| formula | space group | case | theory | QTAIM charge of the Te atom with the defect in the +1 charge state [e] |
|---|---|---|---|---|
| In4AsP3 | P-43m | Te on P's site, an ordered alloy | r2SCAN+rVV10 | -0.65 |